Computed values

compound & symmetry & system & functional & remark & result \\
\hline
InMn$_{2}$Ti & P4/mmm & keeping the TiMn$_{2}$Al lattice & DFT-PBEsol & doubtful & atomic orbital magnetic moment (most magnetic element) 0.020 μ_B \\
ordered Ga$_{0.5}$Al$_{0.5}$As & P-4m2 & applied [100]–[001] shear of +3.6% & AM05 & - & conduction-band effective mass 0.07 m_0 \\
Mo2SSe2Te & P3m1 & +1% biaxial strain in the (0001) plane & LDA+SOC & - & computed direct gap E$_{g}$,dir 0.483 eV \\
RuCrV$_{2}$N$_{4}$ & P3m1 & - & DFT-r2SCAN & - & average volume per atom 8.7 Å³/atom \\
HgBaKSb & P4$_{2}$/mmc & - & DFT-PBEsol & - & median optical excitation energy 1.559 eV; energy relative to the ordered F-43m structure 14.34 meV atom⁻¹ \\
Pb2ZnHgTe4 & P2/m & at 4.5 GPa & DFT-r2SCAN & - & longest Hg–X distance (X = first-shell neighbor) 2.992 Å; dilatation ΔV/V -7.603 % \\
ZrTi2C3 & Immm & - & DFT-r2SCAN & - & mass density 5.511 g/cc; average nearest-neighbor distance 2.197 Å; length of lattice vector a 3.161 Å; b 4.488 Å; lattice parameter c 9.473 Å; mean Ti-site bond distance (CN = 6) 2.219 Å \\
GaNi$_{5}$P & P4/mmm & - & DFT-HSE06 & - & formation enthalpy -0.48 eV per atom \\
GaIrSrO$_{6}$ & P312 & - & DFT-PBEsol & - & average volume per atom 13.7 Å³/atom \\
LaFCl$_{2}$ & P6$_{3}$/mmc & - & HSE06+D3 & - & computed direct gap E$_{g}$,dir 6.025 eV \\
C$_{4}$H$_{6}$N$_{6}$S$_{3}$ & C2/c & - & r²SCAN+D3(BJ) & - & average volume per atom 11.7 Å³/atom \\
C$_{14}$H$_{30}$Cl$_{2}$N$_{4}$O$_{8}$ & P1 & at 3 GPa & rVV10 & without LO-TO splitting & ω$_{max}$(Γ) 3382 cm⁻¹ \\
ZrAg$_{2}$MgSe$_{4}$ & I-4 & +2.4% (001) biaxial strain & rMS-RPBEl & - & harmonic mean of the directional hole effective masses 1.121 m_0 \\
AlCs$_{3}$F$_{6}$ & I4/m & - & DFT-HSE06 & - & computed band-gap energy 8.39 eV \\
NbVN & P4/nmm & - & BEEF-vdW & - & average volume per atom 11.8 Å³/atom \\
Na$_{2}$Ge$_{4}$O$_{9}$ & Pca2$_{1}$ & - & DFT-r2SCAN & - & formation enthalpy -1.85 eV per atom \\